Task: estimate the r²SCAN+rVV10 result for CsRb3Ag2P2 in Pm.
Answer: energy above hull (E_hull) 5 meV per atom, cohesive energy Ec 2.50 eV per atom and crystallographic density Dx 4.42 g/cm^3